HSE06 gives a pair made of magnesium incorporated on the hafnium sublattice and titanium incorporated on the hafnium sublattice (MgHf–TiHf) in monoclinic hafnium dioxide (spin-polarized, total moment 1 μB at charge state -1 and 0 μB at charge state -2) (remark: one charge is never the lowest (negative U); from an extrapolated curve; such values missed their lab check) an E(q = -1, Req of q = -2) − E(q = -1, Req of q = -1) of 1.10 eV and a Huang–Rhys S of the final charge state -1 after a vertical transition at the geometry of charge state -2 of 32. r2SCAN+rVV10 gives an N atom (in C6H18N3O3Zr; bonded to 2 C and Zr; one of 3 alike) of the adsorbed product of the step O-Zr(NMe2)3* + O3 → O-Zr(NMe2)2(NMeCH2-OOOH)* (earlier: Zr(NMe2)4 binds at O-H and loses NMe2 as HNMe2) on α-cristobalite SiO2(101) surface with 4.9 single silanol groups per nm² (coverage 0.61 × 10¹⁴ cm⁻²) (remark: the product may have lower forms) a smallest bond length d(N–C) of 1.40 Å, a N-C bond length (max) of 1.46 Å, an internuclear distance of the nitrogen-zirconium bond of 2.10 Å and a vertical position with respect to the top non-H surface atom prior to adsorption of 2.5 Å.